{"compound": "CuPt7Sn8Te8", "space_group": "P1", "method": "r2SCAN+rVV10", "volume [Å³/atom]": 23.1}
{"compound": "NaBa8Al12SbO24", "space_group": "Pm-3m", "method": "DD-r2SCANH with spin-orbit coupling", "offset of the lowest direct gap above the band gap computed with DD-r²SCANH [eV]": 0.00}